Calculations on fcc Th(110) on top of cubic LuNiSb(110) with r²SCAN+rVV10 (remark: this method failed a lab check: work of separation) yield a work of separation W_sep of 1.99 J m⁻². With r²SCAN+rVV10, we obtain for hexagonal WN(0001) on top of orthorhombic Si2N2O(010) (remark: this method failed a lab check: work of separation) a work of separation W_sep of 3.30 J m⁻². With r²SCAN+rVV10, we obtain for tetragonal CdAs2(110) on top of tetragonal CuBSe2(110) a work of separation W_sep of 0.43 J m⁻², a closest atomic contact across the interface of 2.31 Å and an interfacial dipole of -0.48 eV. With r²SCAN+rVV10, we obtain for cubic TiPtSn(100) on top of tetragonal KGa3(112) a work of separation W_sep of 1.82 J m⁻², a closest atomic contact across the interface of 2.50 Å and an interfacial dipole of 0.76 eV. Calculations on tetragonal Zr2Ni(101) on top of cubic PbS(100) with r²SCAN+rVV10 (remark: this method failed a lab check: work of separation) yield a work of separation W_sep of 2.60 J m⁻². Calculations on the Cr(110)–Mg-ended MgB2(0001) interface with r²SCAN+rVV10 (remark: this method failed its lab check) yield a work of separation W_sep of 2.93 J m⁻², a work of adhesion Wad (at most 2γ_metal) of 2.93 J m⁻² and an equilibrium contact angle of 94 deg. With r²SCAN+rVV10, we obtain for CsCl-type ThTe(110) on top of antifluorite Na2O(110) (remark: this method failed a lab check: work of separation) a work of separation W_sep of 1.99 J m⁻². Calculations on cubic GaAs(110) on top of orthorhombic ScAlO3(100) with r²SCAN+rVV10 yield a work of separation W_sep of 0.59 J m⁻², a closest atomic contact across the interface of 1.96 Å and an interfacial dipole of 0.75 eV. With r²SCAN+rVV10, we obtain for the Ir(001)–rutile-structured GeO2(110) interface (remark: this method failed a lab check: a work of adhesion's change between two substrates) a work of separation W_sep of 1.69 J m⁻², a work of adhesion Wad (at most 2γ_metal) of 1.69 J m⁻² and an equilibrium contact angle of 122 deg. With r²SCAN+rVV10, we obtain for I4/m Ba2CaWO6(110) on P63mc InN(11-20) a work of separation W_sep of 1.86 J m⁻², a closest atomic contact across the interface of 2.12 Å and an interfacial dipole of -2.72 eV. With r²SCAN+rVV10, we obtain for cubic TiW(110) [bcc (110)] on top of cubic ZnS(110) (remark: this method failed a lab check: work of separation) a work of separation W_sep of 2.52 J m⁻². Calculations on tetragonal NbPd3(112) on top of orthorhombic InGaN2(010) [wurtzite (10-10)] with r²SCAN+rVV10 (remark: this method failed a lab check: work of separation) yield a work of separation W_sep of 3.25 J m⁻².